Task: estimate the PBE result for ordered KTa$_{0.5}$Nb$_{0.5}$O$_3$ [No. 123] (+2.4% uniaxial strain along [001]).
Answer: lowest zone-centre optic mode frequency (negative when imaginary) -278.5 cm⁻¹

Q: What does r2SCAN+rVV10 give for TiTa$_2$NbN$_4$ [No. 10] (on the lattice of ZrTa2NbN4)?
A: The average DOS within approximately ±0.2 eV of the Fermi level is 0.457 states/eV per atom.

Q: What does PET-MAD-S 1.6 (machine-learned potential) give for AuCu2AsTe4 [P-42m]?
A: The average volume per atom is 28.2 Å³/atom.

Task: estimate the LDA result for NbWB$_2$ [No. 38].
Answer: formation energy from the elements -0.65 eV/atom

Task: estimate the rev-vdW-DF2 result for ZrCl$_4$ (zirconium(IV) chloride) [No. 13] (remark: doubtful).
Answer: directionally averaged hole effective mass (harmonic mean) 1.758 m_e

Q: What does PBE give for Cd$_3$PBi [No. 67] (at 2 GPa) (remark: doubtful)?
A: The average DOS within approximately ±0.2 eV of the Fermi level is 0.311 states/eV per atom.

Q: What does revTPSS give for Os (osmium) [No. 194]?
A: The average DOS within approximately ±0.2 eV of the Fermi level is 0.573 states/eV per atom and the average Fermi velocity is 7.987 10⁵ m/s.

Task: estimate the SevenNet-0 (machine-learned potential) result for LaZn$_5$ [No. 191] (-2.4% biaxial strain in the (0001) plane, other dimensions held).
Answer: strain energy 10.35 meV/atom and average in-plane stress (σ$_{xx}$ + σ$_{yy}$)/2 (tensile > 0) -3.943 GPa

Q: What does r²SCAN give for high quartz (silicon dioxide) (at 4 GPa)?
A: The conduction-band effective mass is 0.53 m_e.
Measurements on SiO2 (amorphous) find an electron mass of 0.5 m_e (film, tunnelling effective mass, thermally grown thin oxide, Fowler-Nordheim tunnelling).

Q: What does PBEsol give for Co3Ni2Si10 [Immm] (-3% biaxial strain in the (001) plane) (remark: doubtful)?
A: The strain energy is 27.30 meV/atom.

Q: What does PBEsol give for W3Re [Immm] (+3% uniaxial strain along [001])?
A: The cell length a is 3.111 Å, the b is 4.402 Å, the lattice constant c is 9.142 Å, the mass density is 19.57 g/cm³, the average distance from each atom to its closest neighbor is 2.696 Å and the minimum first-shell distance around Re is 2.695 Å.

Task: estimate the PBE result for HfSiSe (hafnium silicon selenide) [No. 129] (+2% biaxial strain in the (001) plane).
Answer: lowest zone-centre optic mode frequency (negative when imaginary) 87.92 cm⁻¹

Task: estimate the PBE result for CaCuV$_4$O$_{12}$ [No. 2] (+1.5% biaxial strain in the (001) plane).
Answer: maximum local spin moment 0.593 Bohr magnetons, strain energy 1.011 meV/atom and average in-plane stress (σ$_{xx}$ + σ$_{yy}$)/2 (tensile > 0) 1.022 GPa

Task: estimate the PET-OMat-S (machine-learned potential) result for NaAg$_3$Cl$_4$ [No. 215].
Answer: Hill-averaged shear modulus G$_H$ 3.46 GPa, Hill Young's modulus E$_H$ 9.94 GPa, elastic stiffness constant C$_{11}$ 28.31 GPa, elastic stiffness constant C$_{12}$ 24.74 GPa and elastic stiffness constant C$_{44}$ 5.38 GPa

Task: estimate the PBE result for Hf$_2$Zr$_5$N$_7$ [No. 166] (-1.5% biaxial strain in the (0001) plane).
Answer: strain perpendicular to the (0001) plane 1.293 %

Task: estimate the r²SCAN result for ordered Sn$_{0.5}$Si$_{0.5}$O$_2$ [No. 65] (remark: without LO-TO splitting).
Answer: highest-frequency Γ mode without LO–TO splitting 858 cm⁻¹

Q: What does MACE-MPA-0 (machine-learned potential) give for MgCd2SnO4 [P3m1]?
A: The elastic stiffness constant C$_{11}$ is 95.79 GPa, the elastic stiffness constant C$_{12}$ is 62.90 GPa, the elastic stiffness constant C$_{13}$ is 75.75 GPa, the elastic stiffness constant C$_{33}$ is 163.0 GPa and the elastic stiffness constant C$_{44}$ is -20.29 GPa.

Q: What does LDA give for Ni$_4$AuAgSn$_4$ [No. 6]?
A: The average DOS within approximately ±0.2 eV of the Fermi level is 0.357 states/eV per atom.

Task: estimate the PBE result for ordered In$_{0.5}$Ga$_{0.5}$N [No. 160].
Answer: average volume per atom 13.9 Å³/atom

Task: estimate the r²SCAN result for NiAl$_2$ [No. 71] (-2.4% biaxial strain in the (001) plane).
Answer: average DOS within approximately ±0.2 eV of the Fermi level 0.303 states/eV per atom, average Fermi velocity 6.662 10⁵ m/s, strain energy 5.679 meV/atom and average in-plane stress (σ$_{xx}$ + σ$_{yy}$)/2 (tensile > 0) -2.118 GPa

Q: What does PBE give for Sr$_2$ZrSnO$_6$ [No. 12] (+1.5% biaxial strain in the (001) plane, other dimensions held)?
A: The computed minimum direct band gap is 3.462 eV.

Q: What does PBE give for Sr$_2$HfSnO$_6$ [No. 87] (+1.5% biaxial strain in the (001) plane)?
A: The computed band-gap energy is 3.97 eV.

Task: estimate the PBE result for Ta$_2$VSi$_6$ [No. 21] (-1.5% biaxial strain in the (001) plane).
Answer: average DOS within approximately ±0.2 eV of the Fermi level 0.415 states/eV per atom, strain energy 8.498 meV/atom and average in-plane stress (σ$_{xx}$ + σ$_{yy}$)/2 (tensile > 0) -6.451 GPa

Q: What does TPSS give for Ta$_2$WTiO$_8$ [No. 6] (remark: doubtful: it includes the strain energy of another functional's geometry)?
A: The formation energy from the elements is -2.50 eV/atom.

Q: What does MACE-MPA-0 (machine-learned potential) give for MnHfSi [No. 194]?
A: The lowest zone-centre optic mode frequency (negative when imaginary) is -95.82 cm⁻¹.

Task: estimate the PBE result for orthorhombic zinc silicon nitride [No. 33] (-0.75% uniaxial strain along [100]).
Answer: conduction-band effective mass 0.37 m_e

Q: What does PBE give for CuGaF4 [Cmmm] (on the lattice of CuInF4)?
A: The maximum local spin moment is 0.066 Bohr magnetons.

Task: estimate the PBE result for Al$_2$O$_3$ (aluminium oxide) [No. 58] (at 8 GPa).
Answer: mass density 2.964 g/cm³, average distance from each atom to its closest neighbor 1.717 Å, minimum first-shell distance around O 1.673 Å, largest O–ligand distance in the first coordination shell 1.810 Å and volume change -17.32 %
As measured, Al2O3 (phase not stated) at ambient pressure has a density of 3.97 g/cm³ (298 K, fibers).

Q: What does r2SCAN+rVV10 give for ordered W$_{0.5}$Mo$_{0.5}$STe [No. 187] (at 6 GPa)?
A: The lowest zone-centre optic mode frequency (negative when imaginary) is 39.00 cm⁻¹.

Q: What does PBE give for VWN2 [Imm2] (+1.6% uniaxial strain along [001])?
A: The cell length a is 2.820 Å, the b is 5.508 Å, the lattice constant c is 4.958 Å, the mass density is 11.33 g/cm³, the average distance from each atom to its closest neighbor is 2.135 Å and the minimum first-shell distance around V is 2.139 Å.

Task: estimate the rev-vdW-DF2 result for ordered AlSe$_{0.75}$S$_{0.25}$ [No. 8] (remark: doubtful).
Answer: conduction-band effective mass 0.44 m_e

Task: estimate the SevenNet-l3i5 (machine-learned potential) result for Bi$_2$YLuO$_6$ [No. 156].
Answer: formation energy from the elements -2.32 eV/atom